Simulation summary

AgO₆PtTe (space group C2/c, monoclinic), 300 K by r2SCAN -> lattice thermal conductivity κ_L in the a direction 13 W/mK, LTC along the b-axis 12 W/mK, c-axis phonon thermal conductivity k_ph 3.5 W/mK
ClHoO₃Se (space group Pnma, orthorhombic), 300 K by r2SCAN -> lattice thermal conductivity κ_L 2.2 W/mK, κ_L (isotopically pure) 2.3 W/mK, κ_L at 100 nm grain size 1.8 W/mK, thermal diffusivity α (lattice only) 1.2 mm²/s, ρc_v 1.83 MJ/(m³ K), heat-capacity-weighted anharmonic linewidth-to-frequency ratio in percent 2.7
ordered Sr₀.₂₅Ca₀.₇₅S (space group Cmmm, orthorhombic), 600 K by r2SCAN -> lattice thermal conductivity κ_L 4.8 W/mK, κ_L (isotopically pure) 4.9 W/mK, κ_L at 100 nm grain size 3.3 W/mK, thermal diffusivity α (lattice only) 2.9 mm²/s, ρc_v 1.68 MJ/(m³ K), heat-capacity-weighted anharmonic linewidth-to-frequency ratio in percent 2.5
B₂GaLi₃O₆ (space group P1̄, triclinic), 300 K by r2SCAN -> lattice thermal conductivity κ_L in the a direction 7.0 W/mK, LTC along the b-axis 3.7 W/mK, c-axis phonon thermal conductivity k_ph 4.1 W/mK
B₂Ba₂CaO₆ (space group C2/m, monoclinic), 600 K by r2SCAN -> lattice thermal conductivity κ_L 1.4 W/mK, κ_L (isotopically pure) 1.4 W/mK, κ_L at 100 nm grain size 1.3 W/mK, thermal diffusivity α (lattice only) 0.55 mm²/s, ρc_v 2.62 MJ/(m³ K), heat-capacity-weighted anharmonic linewidth-to-frequency ratio in percent 6.8
tetradymite-type Bi₂SeTe₂ (space group R3̄m, rhombohedral), 300 K by r²SCAN+rVV10 -> lattice thermal conductivity κ_L 1.9 W/mK, κ_L (isotopically pure) 1.9 W/mK, κ_L at 100 nm grain size 1.3 W/mK, thermal diffusivity α (lattice only) 1.5 mm²/s, ρc_v 1.23 MJ/(m³ K), heat-capacity-weighted anharmonic linewidth-to-frequency ratio in percent 3.1 [experiment: thermal conductivity 1.56 W/(m K) (total, zero Seebeck coefficient)]
MgB2O4 (space group Pbcn), at 600 K by r2SCAN -> lattice thermal conductivity κ_L 4.4 W/mK, κ_L (isotopically pure) 4.6 W/mK, κ_L at 100 nm grain size 4.2 W/mK, thermal diffusivity α (lattice only) 1.3 mm²/s, ρc_v 3.44 MJ/(m³ K), heat-capacity-weighted anharmonic linewidth-to-frequency ratio in percent 4.6
F₆SiV (space group R3̄, rhombohedral), 600 K by r²SCAN+U -> lattice thermal conductivity κ_L in the a direction 3.6 W/mK, LTC along the b-axis 3.6 W/mK, c-axis phonon thermal conductivity k_ph 4.6 W/mK
ordered Hg₀.₄Cd₀.₄Zn₀.₂Te (space group I4̄m2, tetragonal), 300 K by r²SCAN+rVV10 -> lattice thermal conductivity κ_L in the a direction 0.82 W/mK, LTC along the b-axis 0.82 W/mK, c-axis phonon thermal conductivity k_ph 0.50 W/mK
F₄MgMn (space group P2₁/c, monoclinic), 300 K by r²SCAN+U -> lattice thermal conductivity κ_L 6.5 W/mK, κ_L (isotopically pure) 6.5 W/mK, κ_L at 100 nm grain size 5.2 W/mK, thermal diffusivity α (lattice only) 2.2 mm²/s, ρc_v 2.92 MJ/(m³ K), heat-capacity-weighted anharmonic linewidth-to-frequency ratio in percent 2.4
perovskite YFO, 300 K by r²SCAN+U -> lattice thermal conductivity κ_L in the a direction 5.6 W/mK, LTC along the b-axis 5.5 W/mK, c-axis phonon thermal conductivity k_ph 6.0 W/mK
Mg₂N₃Nb (space group C2/c, monoclinic), 600 K by r2SCAN -> lattice thermal conductivity κ_L in the a direction 12 W/mK, LTC along the b-axis 6.4 W/mK, c-axis phonon thermal conductivity k_ph 12 W/mK
praseodymium oxide iodide (space group P4/nmm, tetragonal), 600 K by r²SCAN+rVV10 -> lattice thermal conductivity κ_L 3.0 W/mK, κ_L (isotopically pure) 3.0 W/mK, κ_L at 100 nm grain size 2.4 W/mK, thermal diffusivity α (lattice only) 1.9 mm²/s, ρc_v 1.55 MJ/(m³ K), heat-capacity-weighted anharmonic linewidth-to-frequency ratio in percent 2.7
F₁₅FeZr₃ (space group R3̄c, rhombohedral), 600 K by r²SCAN+U -> lattice thermal conductivity κ_L in the a direction 1.9 W/mK, LTC along the b-axis 1.9 W/mK, c-axis phonon thermal conductivity k_ph 2.7 W/mK
AgGaSSe (space group Cc, monoclinic), 300 K by r2SCAN -> lattice thermal conductivity κ_L 0.73 W/mK, κ_L (isotopically pure) 0.73 W/mK, κ_L at 100 nm grain size 0.61 W/mK, thermal diffusivity α (lattice only) 0.44 mm²/s, ρc_v 1.67 MJ/(m³ K), heat-capacity-weighted anharmonic linewidth-to-frequency ratio in percent 4.2
rhombohedral antimony tritelluride (space group R3̄m, rhombohedral), 300 K by r²SCAN+rVV10 -> lattice thermal conductivity κ_L 1.6 W/mK, κ_L (isotopically pure) 1.6 W/mK, κ_L at 100 nm grain size 1.2 W/mK, thermal diffusivity α (lattice only) 1.3 mm²/s, ρc_v 1.24 MJ/(m³ K), heat-capacity-weighted anharmonic linewidth-to-frequency ratio in percent 3.3 [experiment: thermal conductivity 0.024 W/(cm K) (298 K, lattice part)]
huntite-type dysprosium aluminoborate, 600 K by r2SCAN -> lattice thermal conductivity κ_L 5.2 W/mK, κ_L (isotopically pure) 5.2 W/mK, κ_L at 100 nm grain size 4.6 W/mK, thermal diffusivity α (lattice only) 1.4 mm²/s, ρc_v 3.82 MJ/(m³ K), heat-capacity-weighted anharmonic linewidth-to-frequency ratio in percent 2.4
magnesium telluride (space group R3̄m, rhombohedral), 300 K by r²SCAN+rVV10 -> lattice thermal conductivity κ_L in the a direction 9.1 W/mK, LTC along the b-axis 9.1 W/mK, c-axis phonon thermal conductivity k_ph 1.4 W/mK
AlCoRuTi (space group F4̄3m, cubic), 300 K by r2SCAN -> lattice thermal conductivity κ_L 39 W/mK, κ_L (isotopically pure) 46 W/mK, κ_L at 100 nm grain size 23 W/mK, thermal diffusivity α (lattice only) 14 mm²/s, ρc_v 2.81 MJ/(m³ K), heat-capacity-weighted anharmonic linewidth-to-frequency ratio in percent 0.22
ordered CdSe₀.₂S₀.₈ (space group R3m, rhombohedral), 300 K by r²SCAN+rVV10 -> lattice thermal conductivity κ_L 6.1 W/mK, κ_L (isotopically pure) 6.3 W/mK, κ_L at 100 nm grain size 3.4 W/mK, thermal diffusivity α (lattice only) 4.1 mm²/s, ρc_v 1.51 MJ/(m³ K), heat-capacity-weighted anharmonic linewidth-to-frequency ratio in percent 1.4
BaN₇Si₄Yb (space group P6₃mc, hexagonal), 600 K by r2SCAN -> lattice thermal conductivity κ_L 5.7 W/mK, κ_L (isotopically pure) 5.8 W/mK, κ_L at 100 nm grain size 3.7 W/mK, thermal diffusivity α (lattice only) 1.9 mm²/s, ρc_v 3.03 MJ/(m³ K), heat-capacity-weighted anharmonic linewidth-to-frequency ratio in percent 1.5
MgO₆PdPt₂ (space group Cmmm, orthorhombic), 600 K by r2SCAN -> lattice thermal conductivity κ_L in the a direction 12 W/mK, LTC along the b-axis 8.9 W/mK, c-axis phonon thermal conductivity k_ph 17 W/mK
CuGd₃S₇Sn (space group P6₃, hexagonal), 600 K by r2SCAN -> lattice thermal conductivity κ_L in the a direction 0.62 W/mK, LTC along the b-axis 0.62 W/mK, c-axis phonon thermal conductivity k_ph 0.77 W/mK
B₂Ge₂O₅ (space group P1, triclinic), 300 K by r2SCAN -> lattice thermal conductivity κ_L 2.7 W/mK, κ_L (isotopically pure) 2.7 W/mK, κ_L at 100 nm grain size 1.8 W/mK, thermal diffusivity α (lattice only) 1.3 mm²/s, ρc_v 2.12 MJ/(m³ K), heat-capacity-weighted anharmonic linewidth-to-frequency ratio in percent 2.3
Co₁₀Ge₃O₁₆ (space group R3̄m, rhombohedral), 300 K by r²SCAN+U -> lattice thermal conductivity κ_L 9.8 W/mK, κ_L (isotopically pure) 9.9 W/mK, κ_L at 100 nm grain size 5.9 W/mK, thermal diffusivity α (lattice only) 3.1 mm²/s, ρc_v 3.15 MJ/(m³ K), heat-capacity-weighted anharmonic linewidth-to-frequency ratio in percent 2.1
Cu₃NbSe₂Te₂ (space group Cmm2, orthorhombic), 300 K by r²SCAN+rVV10 -> lattice thermal conductivity κ_L 5.4 W/mK, κ_L (isotopically pure) 5.5 W/mK, κ_L at 100 nm grain size 2.8 W/mK, thermal diffusivity α (lattice only) 3.3 mm²/s, ρc_v 1.64 MJ/(m³ K), heat-capacity-weighted anharmonic linewidth-to-frequency ratio in percent 1.2
AuGeP (space group C2, monoclinic), 300 K by r2SCAN -> lattice thermal conductivity κ_L 26 W/mK, κ_L (isotopically pure) 26 W/mK, κ_L at 100 nm grain size 9.2 W/mK, thermal diffusivity α (lattice only) 14 mm²/s, ρc_v 1.87 MJ/(m³ K), heat-capacity-weighted anharmonic linewidth-to-frequency ratio in percent 0.48
bismuth disulfide (space group C2/m, monoclinic), 300 K by r²SCAN+rVV10 -> lattice thermal conductivity κ_L in the a direction 1.7 W/mK, LTC along the b-axis 4.0 W/mK, c-axis phonon thermal conductivity k_ph 1.3 W/mK
TaOI2 (space group C2/m), at 300 K by r²SCAN+rVV10 -> lattice thermal conductivity κ_L 13 W/mK, κ_L (isotopically pure) 13 W/mK, κ_L at 100 nm grain size 8.8 W/mK, thermal diffusivity α (lattice only) 9.2 mm²/s, ρc_v 1.40 MJ/(m³ K), heat-capacity-weighted anharmonic linewidth-to-frequency ratio in percent 0.95
Cl₅Mn₂Rb (space group Cmcm, orthorhombic), 300 K by r²SCAN+U+rVV10 -> lattice thermal conductivity κ_L 1.0 W/mK, κ_L (isotopically pure) 1.0 W/mK, κ_L at 100 nm grain size 0.86 W/mK, thermal diffusivity α (lattice only) 0.63 mm²/s, ρc_v 1.60 MJ/(m³ K), heat-capacity-weighted anharmonic linewidth-to-frequency ratio in percent 7.3
GeRuS (space group Pmn2₁, orthorhombic), 600 K by r2SCAN -> lattice thermal conductivity κ_L 7.7 W/mK, κ_L (isotopically pure) 7.9 W/mK, κ_L at 100 nm grain size 5.0 W/mK, thermal diffusivity α (lattice only) 3.1 mm²/s, ρc_v 2.52 MJ/(m³ K), heat-capacity-weighted anharmonic linewidth-to-frequency ratio in percent 1.1
CuLaO₃ (space group Pbcm, orthorhombic), 300 K by r2SCAN -> lattice thermal conductivity κ_L 9.3 W/mK, κ_L (isotopically pure) 9.3 W/mK, κ_L at 100 nm grain size 5.1 W/mK, thermal diffusivity α (lattice only) 3.9 mm²/s, ρc_v 2.37 MJ/(m³ K), heat-capacity-weighted anharmonic linewidth-to-frequency ratio in percent 1.5